Computed values

Crystal  Symmetry  System  Functional  Near-Fermi-level density of states (DOS, window half-width ≈ 0.4 eV) [states/eV per atom]
WTi2C2Si  P63/mmc  substitutional Sn impurity at the Si site, 1 out of 8  HSEsol  0.354